DFT results

1. monoclinic Bi<sub>2</sub>PdZrO<sub>6</sub> (space group No. 5): r²SCAN energy separation between the two highest valence bands 0.46 eV
2. tetragonal LiAg<sub>2</sub>VSe<sub>4</sub> (space group No. 121): r²SCAN+rVV10 energy separation between the two highest valence bands 0.23 eV
3. half-Heusler LiMgBi (space group F-43m): r²SCAN+rVV10 energy separation between the two highest valence bands 0.00 eV
4. rhombohedral K<sub>4</sub>CdP<sub>2</sub> (space group No. 166): r²SCAN+rVV10 energy separation between the two highest valence bands 0.00 eV
5. cubic Rb<sub>2</sub>AgPBr<sub>6</sub> (space group No. 225): r²SCAN+rVV10 energy separation between the two highest valence bands 1.08 eV
6. trigonal CaPdF<sub>6</sub> (space group No. 163): r²SCAN energy separation between the two highest valence bands 0.04 eV
7. rhombohedral Hf<sub>2</sub>Ru<sub>3</sub>Sb<sub>2</sub> (space group No. 160): r²SCAN energy separation between the two highest valence bands 0.00 eV
8. orthorhombic ordered Cs<sub>0.6</sub>Li<sub>0.4</sub>Br (space group No. 44): r²SCAN+rVV10 energy separation between the two highest valence bands 0.13 eV
9. Te (space group P63mc): r²SCAN+rVV10 energy separation between the two highest valence bands 0.58 eV
10. orthorhombic Ag<sub>3</sub>AsSe<sub>4</sub> (space group No. 31): r²SCAN+rVV10 energy separation between the two highest valence bands 0.00 eV
11. HfZr3O8 (space group P1): r²SCAN energy separation between the two highest valence bands 0.07 eV
12. orthorhombic Na<sub>2</sub>PtTe<sub>2</sub> (space group No. 36): r²SCAN+rVV10 energy separation between the two highest valence bands 0.04 eV
13. tetragonal BaCu<sub>2</sub>Se<sub>2</sub> (space group No. 139): r²SCAN energy separation between the two highest valence bands 0.00 eV
14. orthorhombic Y(CN<sub>2</sub>)F (space group No. 63): r²SCAN energy separation between the two highest valence bands 0.40 eV
15. orthorhombic TlErF<sub>4</sub> (space group No. 63): r²SCAN energy separation between the two highest valence bands 0.00 eV
16. monoclinic C<sub>7</sub>H<sub>4</sub>Ag<sub>3</sub>O<sub>5</sub>P (space group No. 14): r²SCAN+rVV10 energy separation between the two highest valence bands 0.00 eV
17. RbY2CuS4 (space group Cmcm): r²SCAN energy separation between the two highest valence bands 0.04 eV
18. monoclinic C<sub>4</sub>H<sub>18</sub>CaCl<sub>2</sub>O<sub>8</sub> (space group No. 15): r²SCAN+rVV10 energy separation between the two highest valence bands 0.00 eV
19. tetragonal Sr<sub>3</sub>Ti<sub>2</sub>O<sub>5</sub>F<sub>4</sub> (space group No. 139): r²SCAN energy separation between the two highest valence bands 0.02 eV
20. orthorhombic KTa<sub>5</sub>O<sub>13</sub> (space group No. 57): r²SCAN energy separation between the two highest valence bands 0.00 eV
21. rhombohedral Ba<sub>2</sub>AlNbO<sub>6</sub> (space group No. 166): r²SCAN energy separation between the two highest valence bands 0.15 eV
22. YAgOS (space group Pcca): r²SCAN energy separation between the two highest valence bands 0.01 eV
23. CsK2SbS4 (space group I-42m): r²SCAN+rVV10 energy separation between the two highest valence bands 0.00 eV
24. orthorhombic Rb<sub>2</sub>LiNbSe<sub>4</sub> (space group No. 70): r²SCAN+rVV10 energy separation between the two highest valence bands 0.00 eV
25. C7H8ClNO2 (space group P21/c): r²SCAN+rVV10 energy separation between the two highest valence bands 0.00 eV
26. monoclinic C<sub>14</sub>H<sub>14</sub>N<sub>4</sub>O<sub>3</sub>S (space group No. 4): r²SCAN+rVV10 energy separation between the two highest valence bands 0.00 eV
27. C12H9Br3N2Zn (space group P-1): r²SCAN+rVV10 energy separation between the two highest valence bands 0.14 eV
28. rhombohedral Rb<sub>4</sub>PdO<sub>2</sub> (space group No. 166): r²SCAN+rVV10 energy separation between the two highest valence bands 0.00 eV
29. trigonal AcH<sub>2</sub>I (space group No. 164): r²SCAN+rVV10 energy separation between the two highest valence bands 0.33 eV
30. orthorhombic TlMgGaF<sub>6</sub> (space group No. 74): r²SCAN energy separation between the two highest valence bands 0.00 eV
31. Y3Ga5ZrO14 (space group P321): r²SCAN energy separation between the two highest valence bands 0.00 eV
32. α-LaS<sub>2</sub>: r²SCAN energy separation between the two highest valence bands 0.00 eV